Calculated properties

We ran RPBE//rev-vdW-DF2 on HCHO* dissociating into HCO* and H* on Mo (110) precovered with 1.1 methylbenzene per square nanometre (surface cell area 1.75 nm²) (remark: any barrier to entering the layer is left out) and found that its transition-state level on the energy profile, with the gas-phase reactant as zero is -1.14 eV.
We ran r²SCAN+rVV10//rev-vdW-DF2 on the reaction Ru(dmpd)2* → Ru(dmpd)* + dmpd* on Ru(0001) precovered with 5.0 H per nm² (1.59 nm² cell, dmpd: 2,4-dimethylpentadienyl) (remark: the same calculation in rev-vdW-DF2 missed its lab check on clean surfaces' barriers; the barrier may be far too high, as the path may not begin at the reactant's lowest pose; the search may have missed a lower arrangement of the layer; any barrier to entering the layer is left out; DFT didn't follow the whole path; the saddle is mainly another motion than the bond's breaking) and found that its transition-state level on the energy profile, with the gas-phase reactant as zero is -0.85 eV.